Computed values

Within DFT-r2SCAN, the Mössbauer signal from 197Au nuclei in Ca-Rh-Au compound CaRhAu in Imma, no. 74 is found to have a ΔEQ(Au) of -3.32 mm/s, a Vzz(Au) of -31.3 ×10²¹ V/m² and an EFG asymmetry parameter η at the Au site of 0.07.

The Mössbauer signal from 193Ir nuclei in IrPd3B2 (iridium palladium boride) in Pm, no. 6 was studied in DFT-r2SCAN, where its ΔEQ(Ir) equals -1.94 mm/s, its Vzz(Ir) equals -12.4 ×10²¹ V/m² and its EFG asymmetry parameter η at the Ir site equals 0.30.

The Mössbauer signal from 197Au nuclei in Pt-Cu-Au compound PtCu4Au4 in I4/mmm, no. 139 was studied in DFT-r2SCAN, where its ΔEQ(Au) equals -0.93 mm/s, its Vzz(Au) equals -8.81 ×10²¹ V/m² and its EFG asymmetry parameter η at the Au site equals 0.06.

Within DFT-r2SCAN, the Mössbauer signal from 193Ir nuclei in Ca3Ir4Ge13 (calcium iridium germanide) in Pm-3n, no. 223 is found to have a ΔEQ(Ir) of 1.37 mm/s, a Vzz(Ir) of 8.86 ×10²¹ V/m² and an EFG asymmetry parameter η at the Ir site of 0.00.

The 193Ir Mössbauer spectrum of Ca2Rh3IrSn4 in P-4m2 was studied in DFT-r2SCAN, where its ΔEQ(Ir) equals 1.35 mm/s, its Vzz(Ir) equals 8.78 ×10²¹ V/m² and its EFG asymmetry parameter η at the Ir site equals 0.00.

Within DFT-r2SCAN, the Mössbauer signal from 197Au nuclei in Ag-Au-In compound Ag6Au2In in C2/c, no. 15 is found to have a ΔEQ(Au) of -0.13 mm/s, a Vzz(Au) of -1.27 ×10²¹ V/m² and an EFG asymmetry parameter η at the Au site of 0.15.

Within r²SCAN+rVV10, the Mössbauer signal from 197Au nuclei in AuGaCl5 (gold gallium chloride) in C2/c, no. 15 is found to have a ΔEQ(Au) of 1.39 mm/s, a Vzz(Au) of 11.6 ×10²¹ V/m² and an EFG asymmetry parameter η at the Au site of 0.92.

Within DFT-r2SCAN, the Mössbauer signal from 193Ir nuclei in Rb2IrTe3O12 in C2/m, no. 12 is found to have a ΔEQ(Ir) of -4.06 mm/s, a Vzz(Ir) of -25.9 ×10²¹ V/m² and an EFG asymmetry parameter η at the Ir site of 0.30.

Within DFT-r2SCAN, the 197Au Mössbauer spectrum of SrCaAu2Al2 in P-3m1 is found to have a ΔEQ(Au) of 3.13 mm/s, a Vzz(Au) of 29.5 ×10²¹ V/m² and an EFG asymmetry parameter η at the Au site of 0.00.

The 193Ir Mössbauer spectrum of RhIrIn2 in Pmmm was studied in DFT-r2SCAN, where its ΔEQ(Ir) equals 1.51 mm/s, its Vzz(Ir) equals 9.79 ×10²¹ V/m² and its EFG asymmetry parameter η at the Ir site equals 0.02.

Within r²SCAN+rVV10, the Mössbauer signal from 197Au nuclei in Au2S (gold sulfide) in P4/nmm, no. 129 is found to have a ΔEQ(Au) of -3.49 mm/s, a Vzz(Au) of -30.4 ×10²¹ V/m² and an EFG asymmetry parameter η at the Au site of 0.71.

The Mössbauer signal from 193Ir nuclei in Sc2IrPt3Ge4 (scandium iridium platinum germanide) in P-4m2, no. 115 was studied in DFT-r2SCAN, where its ΔEQ(Ir) equals -0.70 mm/s, its Vzz(Ir) equals -4.54 ×10²¹ V/m² and its EFG asymmetry parameter η at the Ir site equals 0.00.

Within DFT-r2SCAN, the Mössbauer signal from 193Ir nuclei in Nd3IrO7 (neodymium iridium oxide) in Pm, no. 6 is found to have a ΔEQ(Ir) of 4.24 mm/s, a Vzz(Ir) of 24.3 ×10²¹ V/m² and an EFG asymmetry parameter η at the Ir site of 0.92.

Within DFT-r2SCAN, the Mössbauer signal from 197Au nuclei in Ag2AuF6 (silver gold fluoride) in C2/c, no. 15 is found to have a ΔEQ(Au) of -1.30 mm/s, a Vzz(Au) of -11.6 ×10²¹ V/m² and an EFG asymmetry parameter η at the Au site of 0.58.

Within DFT-r2SCAN, the Mössbauer signal from 193Ir nuclei in Fe4Ir2AlSi (iron iridium aluminum silicide) in P-4m2, no. 115 is found to have a ΔEQ(Ir) of -0.38 mm/s, a Vzz(Ir) of -2.30 ×10²¹ V/m² and an EFG asymmetry parameter η at the Ir site of 0.70.

The Mössbauer signal from 193Ir nuclei in YbIrSi (ytterbium iridium silicide) in Pnma, no. 62 was studied in DFT-r2SCAN, where its ΔEQ(Ir) equals -1.50 mm/s, its Vzz(Ir) equals -8.75 ×10²¹ V/m² and its EFG asymmetry parameter η at the Ir site equals 0.84.

The Mössbauer signal from 193Ir nuclei in Y-Ir-Au-In compound Y3Ir2AuIn3 in P-62m, no. 189 was studied in DFT-r2SCAN, where its ΔEQ(Ir) equals 5.27 mm/s, its Vzz(Ir) equals 34.1 ×10²¹ V/m² and its EFG asymmetry parameter η at the Ir site equals 0.00.

Within DFT-r2SCAN, the Mössbauer signal from 193Ir nuclei in Hf-Ir-Al compound HfIrAl2 in Cmcm, no. 63 is found to have a ΔEQ(Ir) of 2.53 mm/s, a Vzz(Ir) of 16.1 ×10²¹ V/m² and an EFG asymmetry parameter η at the Ir site of 0.36.

The Mössbauer signal from 197Au nuclei in ZrNbAu2Ge4 (zirconium niobium gold germanide) in P4mm, no. 99 was studied in DFT-r2SCAN, where its ΔEQ(Au) equals 1.46 mm/s, its Vzz(Au) equals 13.8 ×10²¹ V/m² and its EFG asymmetry parameter η at the Au site equals 0.00.

The Mössbauer signal from 197Au nuclei in Y-Ag-Au compound YAgAu in I4mm, no. 107 was studied in DFT-r2SCAN, where its ΔEQ(Au) equals -1.43 mm/s, its Vzz(Au) equals -13.5 ×10²¹ V/m² and its EFG asymmetry parameter η at the Au site equals 0.00.

The Mössbauer signal from 193Ir nuclei in CaNiIrGe2 (calcium nickel iridium germanide) in I-4m2, no. 119 was studied in DFT-r2SCAN, where its ΔEQ(Ir) equals -1.18 mm/s, its Vzz(Ir) equals -7.68 ×10²¹ V/m² and its EFG asymmetry parameter η at the Ir site equals 0.00.

Within DFT-r2SCAN, the Mössbauer signal from 193Ir nuclei in Y-Ti-Ir compound Y2TiIr2 in C2/c, no. 15 is found to have a ΔEQ(Ir) of -3.87 mm/s, a Vzz(Ir) of -23.6 ×10²¹ V/m² and an EFG asymmetry parameter η at the Ir site of 0.62.

Within DFT-r2SCAN, the Mössbauer signal from 197Au nuclei in Y-Au-In compound Y3Au2In4 in C2/m, no. 12 is found to have a ΔEQ(Au) of 3.20 mm/s, a Vzz(Au) of 29.8 ×10²¹ V/m² and an EFG asymmetry parameter η at the Au site of 0.29.

Within r²SCAN+rVV10, the Mössbauer signal from 197Au nuclei in CsNa2Au3Sb2 (cesium sodium gold antimonide) in R-3m, no. 166 is found to have a ΔEQ(Au) of -3.56 mm/s, a Vzz(Au) of -33.5 ×10²¹ V/m² and an EFG asymmetry parameter η at the Au site of 0.12.